Relaxed structures from a DFT study of interstitial H near the interface of SiO2 on Si(001) (model 2)

They can include metastable forms and reference structures, such as a clean host or a free molecule. Learned potentials proposed many of the starting structures, and made any amorphous part.

A periodic cell (H7O84Si167, charge -1), relaxed in r2SCAN:
258
Lattice="12.1738 0 0 0 12.1738 0 0.0833 -0.0539 29.9199" pbc="T T T"
H 12.118 8.184 0.045
Si 9.066 6.95 0.196
Si 7.024 10.748 0.53
O 7.848 7.934 0.649
Si 4.099 5.25 0.653
Si 0.926 0.413 0.81
O 8.601 5.576 0.915
O 3.851 6.801 1.043
H 3.518 1.237 1.106
Si 10.055 3.013 1.095
Si 11.159 7.761 1.081
O 2.038 11.428 1.129
Si 4.904 1.763 1.211
Si 0.017 4.102 1.214
Si 10.903 11.648 1.255
Si 7.311 8.843 1.927
O 2.978 9.106 1.869
Si 6.141 0.056 2.202
Si 8.727 4.599 2.226
Si 1.126 2.34 2.291
Si 4.729 3.764 2.357
Si 3.532 7.655 2.4
Si 2.506 10.57 2.442
Si 9.913 1.153 2.479
Si 12.049 6.075 2.454
Si 10.987 9.658 2.458
Si 6.728 4.282 3.524
Si 5.579 8.006 3.492
Si 7.919 0.668 3.628
Si 9.023 9.194 3.61
Si 4.345 11.503 3.605
Si 2.95 3.013 3.671
Si 1.789 6.685 3.694
Si 10.265 5.469 3.812
Si 0.63 10.231 3.817
Si 11.639 1.82 3.87
Si 6.119 6.135 4.886
Si 3.669 1.171 4.966
Si 7.297 2.487 4.979
Si 2.383 4.848 5.041
Si 9.629 7.359 5.036
Si 4.931 9.72 5.005
Si 8.482 11 5.009
Si 10.961 3.665 5.149
Si 0.041 12.114 5.122
Si 1.215 8.44 5.158
Si 5.477 1.839 6.342
Si 4.28 5.49 6.299
Si 1.886 0.573 6.41
Si 9.098 3.046 6.416
Si 7.845 6.714 6.394
Si 11.493 7.901 6.421
Si 3.095 9.103 6.394
Si 6.694 10.368 6.396
Si 10.325 11.55 6.395
Si 0.607 4.282 6.475
Si 6.086 0.021 7.731
Si 4.871 3.671 7.707
Si 3.671 7.283 7.739
Si 9.725 1.206 7.75
Si 1.24 2.411 7.761
Si 8.488 4.886 7.757
Si 12.134 6.104 7.804
Si 7.269 8.54 7.761
Si 10.927 9.739 7.773
Si 2.475 10.93 7.766
Si 7.91 0.596 9.104
Si 11.569 1.795 9.104
Si 3.056 3.051 9.107
Si 6.673 4.264 9.118
Si 10.309 5.481 9.14
Si 1.822 6.728 9.113
Si 5.454 7.93 9.127
Si 9.098 9.13 9.118
Si 0.611 10.345 9.105
Si 4.282 11.582 9.114
Si 10.937 3.624 10.447
Si 2.434 4.889 10.45
Si 3.655 1.216 10.482
Si 7.277 2.405 10.455
Si 6.085 6.114 10.474
Si 9.714 7.329 10.487
Si 1.214 8.549 10.499
Si 4.86 9.769 10.489
Si 8.513 10.956 10.484
Si 12.177 12.15 10.493
Si 9.111 2.99 11.792
Si 0.593 4.268 11.78
Si 4.258 5.503 11.818
Si 11.534 7.954 11.848
Si 6.685 10.382 11.843
Si 1.838 0.58 11.856
Si 5.474 1.801 11.855
Si 7.896 6.746 11.85
Si 3.03 9.201 11.861
Si 10.352 11.515 11.858
Si 1.239 2.455 13.127
Si 8.487 4.841 13.089
Si 12.119 6.088 13.127
Si 9.699 1.163 13.173
Si 4.896 3.669 13.162
Si 3.676 7.358 13.15
Si 7.336 8.613 13.224
Si 10.959 9.732 13.32
Si 2.408 10.964 13.332
Si 6.022 12.145 13.26
Si 11.582 1.802 14.425
Si 1.786 6.765 14.394
Si 3.076 3.051 14.486
Si 6.723 4.282 14.526
Si 10.264 5.451 14.453
Si 5.499 7.992 14.524
Si 7.879 0.547 14.567
Si 9.113 9.198 14.71
Si 4.239 11.504 14.73
Si 0.583 10.35 14.759
Si 10.952 3.606 15.748
Si 2.551 4.998 15.679
Si 7.387 2.452 15.842
Si 6.342 6.222 15.813
Si 3.657 1.288 15.939
Si 9.389 7.134 15.868
Si 12.12 0.148 15.995
Si 1.14 8.367 16.01
Si 4.878 9.623 16.125
Si 8.419 11.02 16.138
O 7.874 6.617 16.402
Si 0.607 4.473 16.903
Si 4.223 6.044 17.041
Si 10.071 0.273 17.228
Si 5.556 1.968 17.193
Si 9.345 2.608 17.174
Si 11.455 7.277 17.163
Si 1.779 0.896 17.307
Si 3.229 8.251 17.292
Si 6.787 9.877 17.548
O 12.12 5.834 17.56
O 5.302 3.325 18.061
H 2.15 11.938 18.195
O 5.994 0.831 18.251
Si 1.437 2.979 18.461
O 9.148 3.389 18.634
O 11.26 7.946 18.619
Si 4.249 4.381 18.692
O 3.014 8.517 18.908
O 2.865 3.578 18.993
Si 6.028 11.55 18.97
O 9.958 10.13 19.11
Si 10.489 11.632 19.377
O 6.324 6.993 19.603
Si 10.211 8.628 19.625
O 4.53 11.333 19.592
O 0.436 2.92 19.738
O 8.802 7.856 19.672
Si 7.206 8.424 19.762
O 12.059 11.681 19.849
O 4.813 4.871 20.125
Si 8.899 3.199 20.227
O 7.049 11.687 20.236
O 7.9 1.959 20.455
Si 2.962 8.308 20.515
O 9.64 0.026 20.642
Si 5.359 6.286 20.692
O 2.336 0.001 20.776
Si 3.67 11.248 20.945
Si 8.108 0.446 20.99
O 10.303 2.871 20.961
O 8.229 4.475 20.979
O 4.058 7.217 21.017
O 1.458 7.898 20.961
O 11.026 8.753 21.016
Si 11.893 2.749 21.165
O 3.261 9.717 21.236
Si 0.762 12.099 21.156
O 0.195 1.32 21.75
Si 12.215 7.935 21.737
O 11.689 6.408 21.818
O 6.229 5.877 22.014
O 0.138 3.871 22.236
O 4.551 11.737 22.207
Si 7.329 4.725 22.314
O 0.663 10.993 22.309
H 7.926 0.356 22.443
O 6.638 3.317 22.755
Si 12.006 5.288 22.922
O 0.157 8.632 23.211
O 8.236 5.179 23.588
Si 12.232 10.213 23.565
O 1.148 5.779 23.704
Si 4.587 -0.005 23.751
O 4.95 1.56 23.788
H 8.949 8.039 23.767
O 10.716 10.746 23.79
O 10.82 5.256 24.005
H 9.658 7.916 23.951
Si 6.124 2.6 24.109
O 3.132 11.9 24.411
Si 9.426 4.759 24.603
O 5.692 11.374 24.61
O 9.544 3.145 24.726
O 8.201 10.653 24.761
O 7.322 1.806 24.877
O 6.336 8.87 24.948
O 0.951 10.505 24.896
O 3.244 5.201 24.995
O 5.611 6.352 24.954
Si 9.726 11.084 25.02
O 5.513 3.741 25.07
Si 1.659 5.393 25.169
O 9.679 0.522 25.258
Si 6.724 10.389 25.333
Si 8.837 1.893 25.454
Si 4.752 5.088 25.48
Si 2.385 10.973 25.492
O 0.984 3.968 25.597
Si 6.055 7.596 25.879
O 3.309 9.698 25.877
O 9.211 5.436 26.067
O 1.294 6.609 26.186
O 10.292 10.156 26.219
O 2.919 2.448 26.565
O 7.387 7.237 26.721
O 0.459 1.548 26.801
Si 1.382 2.905 26.758
O 4.865 7.907 26.93
O 2.164 11.749 26.893
O 8.782 2.236 27.031
O 6.668 10.538 26.968
O 4.73 5.149 27.1
H 3.632 2.665 27.176
Si 8.287 6.012 27.263
Si 3.733 8.992 27.279
O 12.023 8.495 27.482
Si 1.097 7.423 27.574
Si 11.128 9.865 27.558
Si 0.904 0.225 27.661
O 7.309 4.808 27.758
O 12.004 11.204 27.832
O 2.43 8.286 27.925
O 5.436 2.915 28.073
O 1.13 3.687 28.136
Si 5.771 4.508 28.141
O 5.503 0.293 28.258
O 4.415 10.053 28.311
Si 5.832 10.866 28.345
O 9.284 0.148 28.492
Si 8.878 1.717 28.539
O 9.161 6.583 28.509
O 0.913 6.274 28.721
O 10.011 9.781 28.758
Si 5.862 1.672 29.036
O 1.258 0.745 29.158
O 7.456 1.813 29.298
Si 1.302 4.783 29.288
O 9.876 2.646 29.405
O 5.484 5.13 29.596
Si 9.393 11.088 29.578
O 2.876 4.718 29.735

A periodic cell (H7O84Si167, charge +1), relaxed in r2SCAN:
258
Lattice="12.1738 0 0 0 12.1738 0 0.0833 -0.0539 29.9199" pbc="T T T"
H 12.125 8.185 0.057
Si 9.085 6.956 0.221
Si 7.033 10.746 0.567
Si 4.105 5.243 0.665
O 7.858 7.936 0.655
Si 0.933 0.409 0.823
O 8.613 5.572 0.912
O 3.852 6.794 1.046
H 3.525 1.227 1.072
Si 10.074 3.01 1.095
Si 11.177 7.759 1.102
O 2.042 11.418 1.133
Si 4.908 1.756 1.205
Si 0.035 4.099 1.232
Si 10.907 11.646 1.264
Si 7.318 8.827 1.949
O 2.986 9.098 1.872
Si 6.136 0.058 2.221
Si 8.738 4.591 2.225
Si 1.137 2.331 2.305
Si 4.735 3.752 2.364
Si 3.537 7.648 2.408
Si 2.51 10.56 2.449
Si 9.92 1.153 2.486
Si 12.061 6.068 2.472
Si 10.992 9.657 2.47
Si 6.741 4.269 3.526
Si 5.583 7.992 3.503
Si 7.929 0.661 3.638
Si 9.032 9.185 3.624
Si 4.344 11.492 3.617
Si 2.961 2.999 3.683
Si 1.802 6.676 3.709
Si 10.272 5.457 3.82
Si 0.638 10.222 3.829
Si 11.648 1.81 3.88
Si 6.129 6.119 4.894
Si 3.678 1.16 4.981
Si 7.306 2.478 4.99
Si 9.638 7.345 5.047
Si 4.939 9.709 5.014
Si 8.489 10.991 5.019
Si 2.394 4.835 5.052
Si 0.05 12.104 5.133
Si 10.971 3.655 5.159
Si 1.222 8.429 5.17
Si 4.293 5.474 6.31
Si 1.895 0.56 6.422
Si 5.488 1.826 6.353
Si 9.111 3.031 6.426
Si 7.855 6.699 6.404
Si 11.501 7.884 6.434
Si 3.104 9.091 6.404
Si 6.703 10.355 6.405
Si 10.335 11.536 6.404
Si 0.618 4.267 6.486
Si 6.096 0.008 7.74
Si 4.883 3.655 7.719
Si 3.681 7.268 7.746
Si 9.738 1.19 7.763
Si 1.25 2.396 7.773
Si 8.5 4.869 7.766
Si 12.143 6.085 7.818
Si 7.279 8.526 7.769
Si 10.937 9.725 7.782
Si 2.485 10.916 7.777
Si 7.922 0.579 9.113
Si 11.585 1.774 9.12
Si 3.068 3.035 9.118
Si 6.689 4.245 9.127
Si 1.834 6.711 9.122
Si 5.465 7.913 9.133
Si 9.109 9.115 9.126
Si 0.621 10.328 9.115
Si 4.294 11.568 9.124
Si 10.32 5.457 9.155
Si 3.669 1.2 10.495
Si 7.29 2.385 10.468
Si 10.945 3.595 10.466
Si 2.442 4.871 10.459
Si 6.1 6.095 10.478
Si 9.728 7.312 10.491
Si 1.227 8.531 10.507
Si 4.872 9.753 10.493
Si 8.528 10.941 10.492
Si 12.196 12.129 10.512
Si 9.118 2.956 11.815
Si 0.602 4.246 11.79
Si 4.274 5.479 11.818
Si 6.698 10.363 11.845
Si 1.86 0.561 11.876
Si 5.486 1.788 11.869
Si 7.912 6.725 11.852
Si 11.546 7.934 11.854
Si 3.045 9.182 11.867
Si 10.364 11.499 11.872
Si 1.251 2.437 13.14
Si 8.502 4.821 13.093
Si 12.124 6.066 13.132
Si 3.688 7.331 13.143
Si 9.713 1.131 13.212
Si 4.904 3.654 13.177
Si 7.353 8.594 13.221
Si 10.982 9.716 13.323
Si 6.035 12.122 13.264
Si 2.432 10.94 13.351
Si 1.803 6.733 14.382
Si 11.6 1.791 14.451
Si 3.083 3.033 14.502
Si 6.743 4.264 14.528
Si 10.272 5.424 14.467
Si 5.52 7.951 14.512
Si 7.87 0.515 14.6
Si 9.139 9.157 14.705
Si 0.601 10.34 14.767
Si 4.27 11.496 14.751
Si 2.542 4.974 15.693
Si 10.972 3.597 15.777
Si 6.356 6.196 15.819
Si 7.399 2.442 15.854
Si 9.403 7.107 15.875
Si 12.151 0.139 16.015
Si 3.67 1.277 15.963
Si 1.159 8.343 15.976
Si 4.86 9.562 16.114
Si 8.492 10.977 16.155
O 7.868 6.651 16.446
Si 0.609 4.48 16.952
Si 4.223 6.021 17.034
Si 11.487 7.282 17.134
Si 10.102 0.271 17.245
Si 5.567 1.983 17.2
Si 9.353 2.6 17.183
Si 1.795 0.903 17.341
Si 3.214 8.215 17.287
Si 6.751 9.948 17.541
O 12.125 5.849 17.612
O 5.307 3.315 18.102
O 6.043 0.841 18.25
H 2.156 11.946 18.234
Si 1.452 2.988 18.505
O 11.335 8.083 18.537
O 9.14 3.37 18.649
Si 4.255 4.388 18.704
O 3.018 8.529 18.9
Si 6.026 11.601 19.012
O 2.876 3.598 19.051
O 9.878 10.157 19.193
Si 7.279 8.377 19.341
O 8.832 7.832 19.444
Si 10.473 11.649 19.4
O 6.259 7.098 19.494
Si 10.237 8.638 19.556
O 4.524 11.376 19.605
O 0.457 2.895 19.788
O 12.042 11.655 19.869
O 4.862 4.922 20.114
Si 8.901 3.211 20.242
O 7.044 11.696 20.282
O 7.88 1.991 20.511
Si 2.95 8.332 20.501
Si 5.375 6.352 20.644
H 7.042 9.177 20.572
O 9.636 0.077 20.66
O 2.311 0.026 20.795
O 1.453 7.917 20.95
Si 3.642 11.278 20.945
Si 8.108 0.476 21.024
O 10.302 2.894 20.983
O 8.242 4.51 20.973
O 4.087 7.278 21.015
O 10.97 8.658 20.992
Si 11.888 2.735 21.2
O 3.26 9.74 21.226
Si 0.736 12.091 21.174
Si 12.201 7.898 21.715
O 0.146 1.29 21.784
O 11.729 6.356 21.783
O 6.304 6.006 21.95
O 4.539 11.75 22.207
O 0.145 3.832 22.293
Si 7.343 4.792 22.297
O 0.663 10.962 22.308
H 7.927 0.36 22.477
O 6.603 3.409 22.752
Si 12.02 5.272 22.929
O 0.119 8.604 23.187
O 8.232 5.243 23.589
Si 12.227 10.179 23.559
Si 4.564 0.032 23.74
O 1.151 5.786 23.716
O 4.967 1.58 23.782
O 10.709 10.72 23.79
O 10.812 5.292 23.991
H 6.278 8.622 24.001
Si 6.127 2.645 24.095
O 3.131 11.922 24.422
Si 9.427 4.789 24.596
O 5.683 11.346 24.562
O 9.531 3.173 24.706
O 8.198 10.61 24.771
O 7.321 1.836 24.852
O 6.32 8.843 24.945
O 0.962 10.472 24.881
O 3.216 5.204 25.043
O 5.544 6.4 24.954
Si 9.741 11.087 25.024
O 5.513 3.768 25.074
O 9.643 0.522 25.218
Si 1.625 5.404 25.195
Si 8.837 1.917 25.442
Si 6.734 10.494 25.377
Si 4.722 5.082 25.502
Si 2.372 10.985 25.494
O 0.938 3.985 25.609
O 3.334 9.733 25.888
Si 6.009 7.508 26.009
O 9.214 5.463 26.062
O 1.276 6.633 26.195
O 10.279 10.166 26.23
O 2.909 2.533 26.523
O 7.392 7.231 26.735
O 0.445 1.555 26.812
Si 1.355 2.921 26.767
O 2.143 11.762 26.887
O 8.801 2.236 27.018
O 4.872 7.992 26.995
O 6.605 10.458 26.971
O 4.803 5.219 27.11
H 3.57 2.554 27.223
Si 8.322 6 27.296
Si 3.694 9.059 27.325
O 12 8.5 27.492
Si 1.074 7.431 27.594
Si 11.112 9.871 27.579
Si 0.887 0.234 27.676
O 7.336 4.805 27.774
O 11.991 11.209 27.831
O 2.404 8.319 27.929
O 5.438 2.925 28.063
O 5.577 0.305 28.222
O 1.118 3.689 28.15
Si 5.796 4.508 28.166
O 4.378 10.112 28.353
Si 5.824 10.874 28.408
O 9.256 0.146 28.488
Si 8.895 1.727 28.539
O 9.182 6.603 28.52
O 0.924 6.276 28.73
O 9.987 9.788 28.762
Si 5.885 1.688 29.037
O 1.265 0.741 29.165
O 7.474 1.868 29.291
Si 1.314 4.782 29.307
O 9.913 2.636 29.397
O 5.503 5.131 29.613
Si 9.386 11.099 29.594
O 2.899 4.715 29.713

A periodic cell (H7O84Si167, charge +1), relaxed in r2SCAN:
258
Lattice="12.1738 0 0 0 12.1738 0 0.0833 -0.0539 29.9199" pbc="T T T"
H 12.138 8.196 0.06
Si 9.086 6.967 0.209
Si 7.03 10.752 0.549
Si 4.101 5.247 0.651
O 7.856 7.927 0.672
Si 0.926 0.405 0.832
O 8.64 5.565 0.883
O 3.865 6.798 1.042
H 3.515 1.235 1.086
Si 10.06 3.006 1.099
Si 11.182 7.762 1.096
O 2.042 11.418 1.13
Si 4.902 1.759 1.194
Si 0.026 4.087 1.226
Si 10.906 11.639 1.275
Si 7.317 8.84 1.95
O 2.988 9.1 1.87
Si 6.137 0.062 2.209
Si 8.739 4.603 2.216
Si 1.136 2.329 2.307
Si 4.737 3.757 2.351
Si 3.543 7.65 2.404
Si 2.513 10.562 2.447
Si 9.918 1.151 2.489
Si 12.065 6.066 2.461
Si 10.996 9.652 2.477
Si 6.74 4.282 3.518
Si 5.585 8.002 3.505
Si 7.923 0.665 3.636
Si 9.032 9.191 3.627
Si 4.348 11.498 3.613
Si 2.964 3.006 3.678
Si 1.804 6.678 3.702
Si 10.274 5.465 3.814
Si 0.643 10.225 3.831
Si 11.646 1.813 3.882
Si 6.131 6.127 4.893
Si 3.682 1.166 4.977
Si 7.309 2.487 4.984
Si 2.397 4.84 5.05
Si 9.641 7.351 5.047
Si 4.94 9.717 5.016
Si 8.491 10.998 5.021
Si 0.052 12.107 5.135
Si 10.971 3.662 5.157
Si 1.227 8.43 5.17
Si 4.295 5.481 6.31
Si 1.899 0.567 6.422
Si 5.492 1.834 6.35
Si 9.113 3.038 6.425
Si 7.858 6.703 6.405
Si 11.505 7.889 6.435
Si 3.107 9.096 6.406
Si 6.706 10.361 6.408
Si 10.337 11.542 6.407
Si 0.62 4.273 6.484
Si 6.101 0.015 7.741
Si 4.886 3.662 7.72
Si 3.685 7.274 7.749
Si 9.742 1.197 7.765
Si 1.254 2.403 7.774
Si 8.503 4.875 7.768
Si 12.147 6.091 7.82
Si 7.284 8.531 7.771
Si 10.941 9.73 7.784
Si 2.488 10.923 7.779
Si 7.926 0.585 9.117
Si 11.589 1.781 9.123
Si 3.072 3.041 9.12
Si 6.692 4.251 9.131
Si 1.838 6.718 9.125
Si 5.47 7.919 9.137
Si 9.114 9.12 9.13
Si 0.625 10.336 9.119
Si 4.298 11.575 9.125
Si 10.323 5.462 9.159
Si 3.674 1.206 10.497
Si 7.294 2.391 10.473
Si 10.95 3.601 10.47
Si 2.448 4.878 10.462
Si 6.105 6.102 10.482
Si 9.734 7.319 10.497
Si 1.232 8.539 10.511
Si 4.878 9.76 10.497
Si 8.533 10.946 10.498
Si 12.2 12.136 10.517
Si 9.123 2.961 11.822
Si 0.608 4.254 11.794
Si 4.279 5.486 11.823
Si 1.867 0.567 11.881
Si 5.49 1.793 11.874
Si 7.917 6.732 11.858
Si 11.553 7.942 11.861
Si 3.051 9.19 11.873
Si 6.703 10.369 11.852
Si 10.369 11.505 11.88
Si 1.256 2.444 13.143
Si 8.51 4.828 13.098
Si 12.135 6.074 13.139
Si 3.695 7.339 13.149
Si 9.715 1.136 13.223
Si 4.91 3.661 13.181
Si 7.359 8.6 13.23
Si 10.989 9.723 13.333
Si 6.041 12.128 13.273
Si 2.439 10.946 13.36
Si 1.813 6.742 14.393
Si 11.607 1.798 14.454
Si 3.089 3.04 14.505
Si 6.749 4.27 14.532
Si 10.28 5.434 14.47
Si 5.526 7.956 14.523
Si 7.871 0.52 14.616
Si 9.144 9.165 14.716
Si 0.609 10.348 14.778
Si 4.277 11.501 14.763
Si 2.554 4.981 15.702
Si 10.984 3.607 15.777
Si 6.367 6.2 15.826
Si 7.401 2.453 15.865
Si 9.412 7.114 15.883
Si 12.158 0.149 16.024
Si 3.675 1.288 15.968
Si 1.167 8.35 15.992
Si 4.867 9.562 16.132
Si 8.493 10.98 16.173
O 7.878 6.653 16.453
Si 0.619 4.491 16.956
Si 4.24 6.018 17.049
Si 11.493 7.29 17.147
Si 5.567 1.991 17.212
Si 9.361 2.619 17.182
Si 10.106 0.285 17.252
Si 1.804 0.915 17.349
Si 3.225 8.208 17.302
O 12.132 5.856 17.621
Si 6.755 9.934 17.57
O 5.306 3.306 18.143
O 6.037 0.828 18.239
H 2.165 11.961 18.246
Si 1.458 3.001 18.511
O 9.154 3.414 18.64
O 11.338 8.087 18.553
Si 4.263 4.393 18.733
O 3.043 8.492 18.924
Si 6.022 11.599 19.023
O 2.872 3.621 19.081
O 9.882 10.171 19.195
Si 7.294 8.391 19.409
Si 10.478 11.663 19.406
O 8.846 7.843 19.483
O 6.3 7.098 19.64
Si 10.248 8.657 19.573
O 4.52 11.375 19.615
O 0.438 2.904 19.775
O 12.046 11.662 19.88
Si 8.899 3.241 20.227
O 4.875 4.923 20.151
O 7.042 11.72 20.288
O 7.886 2.011 20.471
Si 2.945 8.325 20.525
H 7.078 9.229 20.613
O 9.638 0.099 20.659
Si 5.356 6.346 20.724
O 2.314 0.035 20.811
Si 8.109 0.504 21.017
O 10.29 2.941 20.993
O 8.207 4.536 20.964
O 1.449 7.903 20.962
O 10.987 8.698 21.004
Si 3.639 11.276 20.957
O 4.067 7.265 21.081
Si 11.88 2.752 21.193
O 3.239 9.741 21.228
Si 0.736 12.104 21.186
Si 12.2 7.918 21.732
O 0.136 1.308 21.779
O 11.703 6.382 21.792
O 6.215 5.939 22.102
O 4.545 11.723 22.216
O 0.155 3.853 22.276
Si 7.338 4.731 22.314
O 0.66 10.985 22.328
H 7.929 0.419 22.471
O 6.633 3.321 22.714
Si 12.003 5.283 22.919
O 0.134 8.621 23.202
O 8.193 5.187 23.625
Si 12.216 10.198 23.574
O 1.132 5.797 23.716
Si 4.577 -0.018 23.756
O 4.955 1.547 23.781
O 10.696 10.719 23.79
H 5.752 6.398 23.886
O 10.786 5.278 23.969
Si 6.14 2.578 24.064
O 3.125 11.912 24.424
Si 9.426 4.761 24.614
O 5.678 11.355 24.614
O 9.543 3.15 24.726
O 5.509 6.379 24.848
O 8.19 10.63 24.755
O 7.328 1.821 24.858
O 6.33 8.846 24.929
O 0.932 10.505 24.906
O 5.511 3.763 24.976
Si 9.717 11.072 25.024
O 3.185 5.195 25.059
O 9.665 0.512 25.237
Si 1.582 5.417 25.199
Si 6.72 10.383 25.339
Si 8.843 1.89 25.457
Si 4.671 4.981 25.508
Si 2.354 10.997 25.503
O 0.885 4.008 25.615
Si 6.029 7.638 25.92
O 3.273 9.728 25.91
O 9.228 5.449 26.071
O 1.266 6.646 26.193
O 10.269 10.149 26.228
O 2.859 2.568 26.403
Si 1.303 2.91 26.739
O 7.321 7.127 26.684
O 0.394 1.55 26.829
H 3.265 1.772 26.755
O 4.781 7.877 26.875
O 2.153 11.839 26.876
O 8.781 2.22 27.03
O 6.647 10.479 26.968
O 4.902 5.217 27.058
Si 8.316 5.987 27.295
Si 3.685 9 27.303
O 11.984 8.48 27.494
Si 1.058 7.421 27.607
Si 11.099 9.851 27.574
Si 0.86 0.229 27.684
O 7.391 4.768 27.822
O 12.012 11.17 27.82
O 5.501 2.909 28.039
O 2.395 8.289 27.95
O 1.137 3.671 28.134
O 5.491 0.278 28.219
Si 5.841 4.482 28.165
O 4.425 10.016 28.325
Si 5.835 10.853 28.366
O 9.317 0.138 28.486
Si 8.888 1.7 28.545
O 9.158 6.652 28.499
O 0.889 6.249 28.719
O 9.991 9.775 28.771
Si 5.865 1.656 29.018
O 1.241 0.738 29.169
O 7.46 1.754 29.293
Si 1.304 4.762 29.298
O 9.871 2.645 29.404
O 5.487 5.131 29.584
Si 9.394 11.091 29.598
O 2.886 4.731 29.711
